Task: estimate the r²SCAN result for Li2SrZn2Si2 (R-3m, #166).
Answer: formation energy -0.29 eV per atom

Q: What does r2SCAN+rVV10 give for Gd3AlO6 (Cmc2_1, #36)?
A: The highest longitudinal piezoelectric charge constant is 2.32 pC/N, the maximum longitudinal piezoelectric stress coefficient is 0.23 C/m², the max. clamped-film piezoelectric constant e31,f is 0.37 C/m², the hydrostatic piezoelectric strain constant is 0.7 pC/N, the minimum principal piezoelectric strain coefficient for a field along the polar axis is -1.0 pC/N and the largest shear piezoelectric strain constant is 5.7 pC/N.

Task: estimate the r²SCAN result for FeB-type ZrGe.
Answer: minimum eigenvalue of the electron-phonon resistivity tensor ρ_e-ph at 300 K 25.02 μΩ cm

Task: estimate the r²SCAN result for Zr2TiN2 (C2/m, #12).
Answer: formation energy -1.64 eV per atom

Task: estimate the r2SCANh result for MgMo2O4 (Fd-3m).
Answer: computed bandgap energy 2.49 eV

Q: What does r²SCAN give for α-SrUO4(01-12)?
A: The IP is 6.25 eV.

Task: estimate the HSE06 result for Ga2Al4O9 (C2/m, #12) (temperature: 300).
Answer: phonon thermal conductivity in the direction of highest conductivity at 300 K from HSE06 Boltzmann transport calculations 21.37 W/mK, orientation-averaged phonon thermal conductivity at 300 K excluding phonon-isotope scattering (BTE with the HSE06 hybrid functional) 19.79 W/mK, four-phonon scattering fraction for heat-carrying phonons at 300 K (BTE, HSE06) 2.6 %, Λ_50 at 300 K (phonon BTE, HSE06) 113.2 nm, κ_ph(300 K) along a from HSE06 Boltzmann transport calculations 17.08 W/mK and BTE-calculated LTC along the b axis at 300 K using HSE06 21.37 W/mK

Q: What does r2SCAN+rVV10 give for TmCu2Ge2 (I4/mmm, #139) (remark: 4f levels left out)?
A: The computed bandgap energy is 0.00 eV.

Q: What does Ziman's formula (on r2SCAN's electron-phonon coupling, with PBEsol's spin-orbit correction) give for Sc2TaC2 (P-3m1) (spin-orbit: if heavy)?
A: The d ln ρ_e-ph/dT at T = 300 K (r2SCAN, SOC-corrected where applicable) is 0.458 % per K.

Q: What does AMSET without the carriers' screening of phonons (r2SCAN's bands fitted to HSE06's, with spin-orbit coupling) give for InAlO3 (P6_3/mmc, #194)?
A: The μ_n at 900 K from AMSET is 19 cm² V⁻¹ s⁻¹, the (S²σ)_max (n-type, T = 900 K, AMSET) is 2.8 μW/(cm K²), the AMSET thermopower at n = 10¹⁹ cm⁻³ and T = 900 K is -262 μV/K, the ZT at optimal n-type doping (T = 900 K, assumed κ_L) is 0.20, the μ_e (AMSET, 900 K, second-best axis) is 19 cm² V⁻¹ s⁻¹ and the electron POP scattering rate at 900 K (undoped crystal) is 292.5 per ps.

Task: estimate the r2SCAN+rVV10 result for Pt2GaSb (P-6m2).
Answer: width of the hyperbolic energy window 0.00 eV, CIE 1976 a,b chroma 1, L* 79, red–green coordinate a* 1, colour coordinate b* 1 and smallest principal plasma frequency ħω_p 5.52 eV

Task: estimate the HSE06 result for LaYO3 (Ibca, #73).
Answer: phonon thermal conductivity in the direction of highest conductivity at 300 K from HSE06 Boltzmann transport calculations 6.04 W/mK

Q: What does HSE06 give for Rb2TcBr6 (Fm-3m, #225)?
A: The computed direct band gap is 2.59 eV.

Task: estimate the r²SCAN result for Nd3CuO (Cmcm).
Answer: mean imaginary relative permittivity ε″ due to interband transitions in the 800–2500 nm range 32.0, ⟨σ_abs⟩/V over the 700–1350 nm band for a small sphere in H₂O 5.9 μm² per μm³ and ⟨σ_abs⟩/V over the 400–700 nm band for a small sphere in H₂O 26.2 μm² per μm³

Q: What does HSE06+D3 give for Li2S (Fm-3m)?
A: The net magnetization is 0.00 μB/atom.

Task: estimate the Eliashberg theory (on r2SCAN's linear response, with PBEsol's spin-orbit correction) result for La2PtSi2 (C2/m, #12).
Answer: electron–phonon coupling constant times mean square phonon energy (r2SCAN, including any spin–orbit correction) 110 meV² and ω_log (r2SCAN, with any SOC correction) 12.6 meV

Q: What does r²SCAN give for C54 TiSi2(011)?
A: The surface energy γ is 2.01 J m-2.

Q: What does r²SCAN give for Sc3CuO(110) (Cmcm, #63)?
A: The surface energy γ is 1.46 J m-2.

Q: What does r²SCAN give for CaPd3O4 (Pm-3n, #223)?
A: The net magnetization is 0.00 μB/atom.

Task: estimate the r2SCANh result for orthorhombic HgO (remark: without LO-TO splitting).
Answer: top zone-centre optical mode 613 cm⁻¹

Task: estimate the HSE06, on the structure from r2SCAN+U, of the electrons alone, at long wavelengths result for NiCoV4O12 (C2, #5).
Answer: optical anisotropy Δn 0.082 and refractive index 2.024

Task: estimate the r2SCAN+rVV10 result for the (100) surface of RhSnS (P21/c).
Answer: surface energy γ 1.25 J m-2

Q: What does r²SCAN give for YInSn (Cmcm, #63)?
A: The volume is 26.3 A^3/atom.

Task: estimate the DD-r2SCANH with spin-orbit coupling result for Ag2HgSiSe2S2 (C2, #5).
Answer: excess of the smallest direct bandgap over the fundamental bandgap at the DD-r2SCANH level 0.13 eV

Task: estimate the r2SCAN+U result for Ba2MnO3 (C2/c, #15).
Answer: ρ_calc 5.86 g cm⁻³ and decomposition energy ΔE_d (compound minus competing phases) -20 meV/atom

Task: estimate the r²SCAN result for Sr2Ag5ScS6 (C2/m, #12).
Answer: shear modulus μ 19 GPa and modulus of elasticity 52 GPa

Task: estimate the r2SCAN+rVV10 result for the (100) surface of fcc Pr (Fm-3m).
Answer: surface energy γ 0.96 J m-2

Q: What does r2SCAN, with a whole hole give for Mg2Ge3O8 (C2/m) (element: O, hole: whole)?
A: The first inflection point of the O K-edge with a full core hole is 533.5 eV, the O K-edge first-peak energy with a full core hole is 534.1 eV, the full-core-hole (FCH) O 1s photoabsorption cross section at the lowest-energy peak is 1.371 Mb and the position of the oxygen K-edge absorption maximum in the full core-hole (FCH) approximation is 534.1 eV.

Q: What does r²SCAN give for BaAu4Al4 (I4/m, #87)?
A: The volume is 21.1 A^3/atom.

Q: What does Meep, on r2SCAN+rVV10 with the gap of HSE06 give for NaPrTe2 (Fd-3m)?
A: The extinction ratio of the wire grid at 193 nm is 20.9 dB and the optical transmission through the wire-grid polarizer (WGP) at 193 nm is 29 %.

Q: What does r2SCAN, with independent particles give for Al2Ti7O15 (C2/m, #12)?
A: The k (film, λ = 248 nm) is 1.08 and the optical constant n of the film at a wavelength of 248 nm is 2.54.

Task: estimate the HSE06 result for calcite-type AlBO3 (R-3c).
Answer: high-frequency dielectric constant 3.01, lowest optical phonon frequency at Γ 319 cm⁻¹ and max. Gamma-point phonon frequency (incl. LO/TO splitting) 1472 cm⁻¹